According to CCSD(T)//ωB97X-D3(BJ), the gas-phase dissociation HfCl3(NCO) → HfCl2(NCO) + Cl (remark: not checked against measurements) has a D_0 of 5.25 eV.
According to CCSD(T)//ωB97X-D3(BJ), the gas-phase dissociation SiF(NMe2)2 → SiF(NMe2) + NMe2 (remark: not checked against measurements) has a D_0 of 1.90 eV.
At the CCSD(T)//ωB97X-D3(BJ) level, the gas-phase dissociation S(NEtMe)2 → S(NEtMe) + NEtMe (remark: not checked against measurements) shows a D_0 of 2.08 eV.
At the CCSD(T)//ωB97X-D3(BJ) level, the HfCl3 + O2CH dissociation channel of the isolated HfCl3(O2CH) molecule (remark: not checked against measurements) shows a D_0 of 5.79 eV.
At the ωB97M-V//ωB97X-D3(BJ) level, the gas-phase dissociation YH(NMe2)2 → YH(NMe2) + NMe2 (remark: not checked against measurements) shows a D_0 of 3.73 eV.
At the PBE0-D3(BJ)//ωB97X-D3(BJ) level, the gas-phase dissociation Cr(C2Me2)(CO)4 → Cr(CO)4 + MeC≡CMe (C2Me2: 2-butyne) (remark: not checked against measurements) shows a D_0 of 2.13 eV.
According to B2GP-PLYP-D3(BJ)//ωB97X-D3(BJ), the gas-phase dissociation Se(NH2)(NHtBu) → Se(NHtBu) + NH2 (remark: not checked against measurements) has a D_0 of 2.14 eV.
At the B2GP-PLYP-D3(BJ)//ωB97X-D3(BJ) level, the WF5 + NiPr2 dissociation channel of the isolated WF5(NiPr2) molecule (remark: not checked against measurements) shows a D_0 of 3.33 eV.
At the PBE0-D3(BJ)//ωB97X-D3(BJ) level, the gas-phase dissociation NiMe2(tmeda) → NiMe2 + tmeda (tmeda: tetramethylethylenediamine) (remark: not checked against measurements; a ground state's spin is unsure) shows a D_0 of 1.64 eV.
At the PBE0-D3(BJ)//ωB97X-D3(BJ) level, the gas-phase dissociation CoF(iPr-amd) → CoF + iPr-amd (iPr-amd: N,N'-diisopropylacetamidinato) (remark: not checked against measurements; a ground state's spin is unsure) shows a D_0 of 4.05 eV.
According to CCSD(T)//ωB97X-D3(BJ), the P(NCO)2 + NCO dissociation channel of the isolated P(NCO)3 molecule (remark: not checked against measurements) has a D_0 of 3.68 eV.
According to PBE0-D3(BJ)//ωB97X-D3(BJ), the gas-phase dissociation NbCl5(NMe3) → NbCl5 + NMe3 (remark: not checked against measurements) has a D_0 of 0.89 eV.
According to B2GP-PLYP-D3(BJ)//ωB97X-D3(BJ), the gas-phase dissociation CrO2(OH)(OtBu) → CrO2(OH) + OtBu (remark: not checked against measurements; the double hybrid and the other functionals disagree; spin-contaminated) has a D_0 of 6.13 eV.
According to ωB97M-V//ωB97X-D3(BJ), the gas-phase dissociation YCl2(NHtBu) → YCl2 + NHtBu (remark: not checked against measurements) has a D_0 of 4.15 eV.
At the PBE0-D3(BJ)//ωB97X-D3(BJ) level, the gas-phase dissociation Ti(NHMe)(NMe2)3 → Ti(NMe2)3 + NHMe (remark: not checked against measurements) shows a D_0 of 3.45 eV.
At the CCSD(T)//ωB97X-D3(BJ) level, the gas-phase dissociation MoCl3(NCMe) → MoCl2(NCMe) + Cl (NCMe: acetonitrile) (remark: not checked against measurements) shows a D_0 of 2.96 eV.
According to ωB97M-V//ωB97X-D3(BJ), the gas-phase dissociation Y(OEt)3 → Y(OEt)2 + OEt (remark: not checked against measurements; a structure keeps a stray imaginary mode) has a D_0 of 4.72 eV.
At the PBE0-D3(BJ)//ωB97X-D3(BJ) level, the gas-phase dissociation TeH(NiPr2) → TeH + NiPr2 (remark: not checked against measurements) shows a D_0 of 1.57 eV.
At the CCSD(T)//ωB97X-D3(BJ) level, the gas-phase dissociation AsMe2(OtBu) → AsMe(OtBu) + CH3 (remark: not checked against measurements) shows a D_0 of 2.70 eV.
At the PBE0-D3(BJ)//ωB97X-D3(BJ) level, the gas-phase dissociation YCl2(OtBu) → YCl2 + OtBu (remark: not checked against measurements) shows a D_0 of 4.98 eV.
At the PBE0-D3(BJ)//ωB97X-D3(BJ) level, the gas-phase dissociation Mo(CO)5(thf) → Mo(CO)5 + THF (thf: tetrahydrofuran) (remark: not checked against measurements) shows a D_0 of 1.07 eV.
At the CCSD(T)//ωB97X-D3(BJ) level, the gas-phase dissociation InF3(OMe2) → InF3 + Me2O (remark: not checked against measurements) shows a D_0 of 1.24 eV.
At the PBE0-D3(BJ)//ωB97X-D3(BJ) level, the gas-phase dissociation RhCp(NCMe) → Rh(NCMe) + Cp (NCMe: acetonitrile) (remark: not checked against measurements) shows a D_0 of 3.46 eV.